Computed values

| formula | case | theory | remark | result |
|---|---|---|---|---|
| bare ruthenium(0001) | reaction [C4H7O]* + Ru(chd)(CO)3 → [C4H7O]Ru(chd)(CO)2* + CO (Ru(chd)(CO)3 = tricarbonyl(1,3-cyclohexadiene)ruthenium) at a full inhibitor layer of butanal (bound by butanal → C4H7O* + ½ H2; 3.8 per nm²), less one molecule per cell,, 1.57 nm² cell | optB88-vdW//r2SCAN+rVV10 | not checked against measurements; a spectator ligand has slipped on or left its metal | E(adsorbed products) − E(separated reactants) -0.98 eV; overall reaction energy, separated reactants to separated products -0.73 eV |
| [Hf(H3SiO4)(OH)(H2O)5]²⁺ in aqueous solution | distorted pentagonal bipyramidal, singlet, ligand bound by 1 O, protonated at O ×3; ligand, in any protonation state: silicate | ωB97M-V/SMD//B3LYP-D4 with no outer waters | - | ligand O–Hf Wiberg bond order 0.77; WBI(Hf–OH) 0.94; min. Hf–O(aqua) Wiberg bond order (WBO) 0.33; Hf–H₂O Wiberg bond order (highest value) 0.42 |
| the aqueous equilibrium [Pt(H2O)4]²⁺ ⇌ [Pt(OH)(H2O)3]⁺ + H⁺ | - | LC-ωPBE-D3(BJ)/SMD//B3LYP-D4 with no outer waters and a literature proton hydration energy | the same calculation in ωB97M-V/SMD missed its lab check; the method's mean absolute error on like measurements is 4.1 log units | acid ionization constant (pK_a) at 25 °C 0.2 |
| electron-impact fragmentation of NHBr2 gas into the cation NHBr⁺ and the atomic anion Br⁻ | - | CCSD(T)//ωB97X-D3(BJ) | not checked against measurements; a ground state's spin is unsure | 0 K thermochemical limit for the reaction 8.57 eV |
| AlCl3 adsorbed on amorphous SiO2 with 4.1 Si-CH3 per nm² | coverage 0.69 per nm², intact | r2SCAN+rVV10 | not checked against measurements; one small patch, and a learned potential made the glass; counts from the monomer, though the vapour can be largely dimers | E_ads (negative for stable adsorption) -1.33 eV |
| La_i in amorphous Si3N4 | Fermi level at mid-gap | DD-PBE0 on r2SCAN geometries | not checked against measurements; a learned potential made the glass; the guest binds to a flaw of the glass in some cells | charge state with the lowest formation energy 1 e |
| bare tungsten(110) | reaction Zr(NMe2)4 → C8H23N4Zr* + H* (by C-H scission; Zr(NMe2)4 = tetrakis(dimethylamido)zirconium) at a full inhibitor layer of bis(dimethylamino)dimethylsilane (bound by SiMe2(NMe2)2 → SiC4H12N* + C2H6N*; 1.3 per nm²), 1.48 nm² cell, gas at 10 Pa | transition-state theory on optB88-vdW//r2SCAN+rVV10 | not checked against measurements; with estimated vibrations | activation energy for reaction out of the adsorbed state from the Arrhenius equation at 250 °C 1.51 eV; log10(k/s⁻¹) from the adsorbed state at 250 °C -6.6; log10 of the reactive sticking coefficient at 250 °C -17.4 |
| H2/monoclinic ZrO2(-111) adsorption system, bare surface | coverage 0.75 per nm², intact | HSE06-D3//r2SCAN+rVV10 | - | E_ads (negative for stable adsorption) -0.20 eV |